{"formula": "SrAl2TiO6", "sg": "#155", "xc": "PBEsol", "harmonic mean of the directional hole effective masses [mₑ]": 1.341}
{"formula": "Cu2ScAlO4", "sg": "#164", "xc": "PBE+U", "remark": "doubtful", "harmonic mean of the directional hole effective masses [mₑ]": 2.854}
{"formula": "Y2CdS4 thiospinel", "case": "(001) biaxial strain, ε = +1%", "xc": "r2SCAN+D3(BJ)", "harmonic mean of the directional hole effective masses [mₑ]": 0.623}
{"formula": "Pb4SSeTe2", "sg": "#25", "case": "(010) biaxial strain, ε = -0.8%", "xc": "r2SCAN", "remark": "doubtful", "harmonic mean of the directional hole effective masses [mₑ]": 0.119}
{"formula": "B2TaNbO8", "sg": "#119", "xc": "PBEsol", "harmonic mean of the directional hole effective masses [mₑ]": 1.817}
{"formula": "SnSi4C5", "sg": "#156", "case": "uniaxially strained by +1.5% along [11-20]", "xc": "PBEsol", "harmonic mean of the directional hole effective masses [mₑ]": 0.604, "E(ε) − E(0) [meV atom⁻¹]": 2.987, "uniaxial stress σ (positive in tension) [GPa]": 5.607}
{"formula": "α-WO3", "sg": "#130", "case": "(001) biaxial strain, ε = +3.6%", "xc": "GLLB-SC", "remark": "doubtful", "harmonic mean of the directional hole effective masses [mₑ]": 1.955}
{"formula": "SrCaZrTiO6", "sg": "P-42c", "case": "-1% uniaxial strain along [001]", "xc": "LDA", "harmonic mean of the directional hole effective masses [mₑ]": 1.155, "E(ε) − E(0) [meV atom⁻¹]": 1.369, "uniaxial stress σ (positive in tension) [GPa]": -3.511}
{"formula": "In8Te2Se3S3", "sg": "Cm", "xc": "r2SCAN+D3(BJ)", "harmonic mean of the directional hole effective masses [mₑ]": 0.262}
{"formula": "InGaSe2", "sg": "R3m", "xc": "r2SCAN+D3(BJ)-ATM", "harmonic mean of the directional hole effective masses [mₑ]": 0.263}
{"formula": "Zn3SeTe2", "sg": "#156", "xc": "rev-vdW-DF2", "harmonic mean of the directional hole effective masses [mₑ]": 0.203}
{"formula": "TiSiO4", "sg": "#82", "xc": "r2SCAN", "remark": "doubtful", "harmonic mean of the directional hole effective masses [mₑ]": 1.664}